Compound  Space group  Method  Near-Fermi-level density of states (DOS, window half-width ≈ 0.2 eV) [states/eV per atom]  Polycrystalline shear modulus in the Voigt-Reuss-Hill approximation [GPa]  Modulus of elasticity (Hill average) [GPa]  VRH Poisson's ratio  Isotropic aggregate V_P [km s⁻¹]  Transverse sound velocity v_t of the polycrystalline aggregate [km s⁻¹]
Pd₄Si₃Ge  Pm  GGA-PBEsol  0.237  65.65  173.7  0.323  5.555  2.840